When Li6Hf2O7 in C2/c (+1.5% biaxial strain in the (001) plane) is calculated with GGA-PBE, the longest distance from Li to its first shell of neighbours is 2.358 Å and the strain normal to the (001) plane is -0.763 %. We ran GGA-PBEsol on LiCuO₂ in No. 12 (at p = 2.5 GPa) and found that its longest distance from Li to its first shell of neighbours is 2.099 Å and its change in volume is -3.101 %. When ordered LiCl₀.₇₅Br₀.₂₅ in No. 12 (-1.2% biaxial strain parallel to (010)) is calculated with GGA-PBEsol, the longest distance from Li to its first shell of neighbours is 2.640 Å and the strain normal to the (010) plane is 0.704 %. We ran GGA-PBE on Na5LiS6 in Amm2 and found that its longest distance from Li to its first shell of neighbours is 2.880 Å. When LiAgCSe₃ in No. 9 (at p = 3 GPa) is calculated with GGA-PBEsol, the longest distance from Li to its first shell of neighbours is 3.021 Å and the change in volume is -7.562 %. We ran GGA-PBEsol on Li₂MnF₄ in No. 65 (-1% biaxial strain parallel to (001)) and found that its longest distance from Li to its first shell of neighbours is 1.920 Å and its strain normal to the (001) plane is 0.939 %. We ran r²SCAN on NaLiAu₂Ge₂ in No. 44 (+0.8% biaxial strain parallel to (100)) and found that its longest distance from Li to its first shell of neighbours is 3.711 Å and its strain normal to the (100) plane is -0.823 %. When Li₂BiAsF₁₂ in No. 2 (uniaxial [001] strain of +1%) is calculated with GGA-PBE, the longest distance from Li to its first shell of neighbours is 2.146 Å and the mean transverse strain is -0.104 %.